CH₂C(O)CCHCHC* + O* -> CHC(O)CCHCHC* + OH* on Rh (211)
functional: harmonic transition-state theory on optB88-vdW//rev-vdW-DF2
remark: the same calculation in rev-vdW-DF2 missed its lab check on barriers
log10 k_fwd (s⁻¹ per site, unit coverages) at 200 °C: -0.5
log10 k_fwd (s⁻¹ per site, unit coverages) at 300 °C: 1.9
log10 k_fwd (s⁻¹ per site, unit coverages) at 400 °C: 3.5
log10 of the reverse reaction rate per site in s⁻¹ at unit coverages and 300 °C: 1.5

formation of cyclo[CH₂CH₂CH₂CH₂CH]* and H* from cyclo[CH₂CH₂CH₂CH₂CH₂]* on the Ru(101̄5) facet
functional: harmonic transition-state theory on rev-vdW-DF2
remark: this method missed its lab check on barriers
log10(k_f/s⁻¹) at 200 °C: 11.8
log10(k_f/s⁻¹) at 300 °C: 11.9
log10(k_f/s⁻¹) at 400 °C: 11.9
log10 of the reverse reaction rate per site in s⁻¹ at unit coverages and 300 °C: 5.9
log10 of the probability of reaction per surface impingement from the gas at 300 °C: 0.0